First-principles data

Cd₄Hg₂SSe₅ [P3m1, No. 156], uniaxial strain ε = +1% along [0001]
functional: DFT-r2SCAN
strain energy per atom: 0.483 meV atom⁻¹
uniaxial stress (+ tensile, − compressive): 0.602 GPa

fluorite-type CoSi₂ [Fm3̄m, No. 225], uniaxial strain ε = +1% along [111]
functional: PET-OMAD-S (machine-learned potential)
strain energy per atom: 0.898 meV atom⁻¹
uniaxial stress (+ tensile, − compressive): 2.416 GPa

ordered Sn₀.₁Si₀.₄Ge₀.₅ [I4̄m2, No. 119], uniaxial strain ε = -1% along [110]
functional: PET-MAD-S 1.6 (machine-learned potential)
strain energy per atom: 0.542 meV atom⁻¹
uniaxial stress (+ tensile, − compressive): -0.779 GPa

FeCo₅ [P2/m, No. 10], +2.4% [010]/[001] shear strain
functional: EAM (force field)
strain energy per atom: 0.791 meV atom⁻¹
shear stress τ: 1.107 GPa

LaAlSi [I4₁md, No. 109], (001)-plane biaxial strain: -2.4%
functional: DFT (LDA)
strain energy per atom: 13.92 meV atom⁻¹
mean biaxial stress (tension positive): -4.458 GPa

ScIn₂GaO₆ [R3, No. 146], (0001)-plane biaxial strain: -2%
functional: MACE-MPA-0 (machine-learned potential)
strain energy per atom: 10.15 meV atom⁻¹
mean biaxial stress (tension positive): -6.822 GPa

Ga3Al3AsP5 [P1], +1.5% shear strain between [100] and [001]
functional: DFT-PBE
strain energy per atom: 0.890 meV atom⁻¹
shear stress τ: 0.895 GPa

RuRhCo₂ [P3m1, No. 156], +1.5% biaxial strain in (0001), no Poisson relaxation
functional: DFT-PBEsol
remark: doubtful
strain energy per atom: 10.34 meV atom⁻¹

ordered Cd₀.₂₅Zn₀.₇₅Te [P3m1, No. 156], (0001)-plane biaxial strain: -1.2%
functional: CHGNet 0.3.0 (machine-learned potential)
strain energy per atom: 1.069 meV atom⁻¹
mean biaxial stress (tension positive): -0.473 GPa

ordered Hf₀.₇₅Zr₀.₂₅O₂ [P4̄m2, No. 115], (001)-plane biaxial strain: -3%
functional: PET-OMat-S (machine-learned potential)
strain energy per atom: 37.25 meV atom⁻¹
mean biaxial stress (tension positive): -18.26 GPa

Ti₄Co₇Ge₆ [Im3̄m, No. 229], uniaxial strain ε = +1% along [111]
functional: PET-MAD-S 1.6 (machine-learned potential)
strain energy per atom: 1.086 meV atom⁻¹
uniaxial stress (+ tensile, − compressive): 2.669 GPa

ordered Cd₀.₄Zn₀.₆S₀.₆Se₀.₄ [R3m, No. 160], uniaxial strain ε = -3% along [0001]
functional: DFT-PBEsol
strain energy per atom: 5.969 meV atom⁻¹
uniaxial stress (+ tensile, − compressive): -2.671 GPa

SiO₂ [Pna2₁, No. 33], uniaxial [010] strain of +3.6%, laterally clamped
functional: Vashishta (force field)
strain energy per atom: 2.206 meV atom⁻¹
uniaxial stress (+ tensile, − compressive): 1.360 GPa

wurtzite GaP [P63mc], +1% biaxial strain in the (0001) plane
functional: DFT-PBE
strain energy per atom: 2.169 meV atom⁻¹
mean biaxial stress (tension positive): 1.794 GPa

Hf₂Ti₂CN₃ [Cm, No. 8], (001)-plane biaxial strain: +0.8%
functional: PET-MAD-S 1.6 (machine-learned potential)
strain energy per atom: 2.281 meV atom⁻¹
mean biaxial stress (tension positive): 4.071 GPa

R8 Si, +2% biaxial strain in (0001), no Poisson relaxation
functional: DFT-PBE
strain energy per atom: 9.310 meV atom⁻¹
mean biaxial stress (tension positive): 3.953 GPa